{"compound": "P diffusion via the Si³⁺-NH-Si³⁺ path, with NH on the O site, at the Si(110)/SiO2 interface (model G, across site 4, ∠Si-O-Si = 125°)", "method": "HSE06", "formation energy relative to the atom in crystalline Si [eV]": 4.37, "energy change in the hop [eV]": 0.820, "migration barrier [eV]": 0.82}
{"compound": "Ga substituting for Si in atomic layer 1 of the interface between amorphous Ti0.50Si0.50 and Si (site 4, coordinated by 4 Ti and 4 Si, sample 3)", "method": "r2SCAN", "volume added by the dopant [Å³]": 2.14, "energy left once the dopant is taken out [eV]": 0.0020, "volume change left once the dopant is taken out, in size [Å³]": 0.14}
{"compound": "oxygen on a monolayer of Ir on Pd on Cu(111) at +4.2% strain", "method": "HSE06", "O adsorption energy at 1/4 ML [eV]": -2.33, "change in work function at 1/4 ML [eV]": 0.15}
{"compound": "oxygen on Mo(110), after 56 L of O2 at 300 K", "method": "kinetic Monte Carlo on r2SCAN (runs: 64)", "oxygen coverage [ML]": 0.65}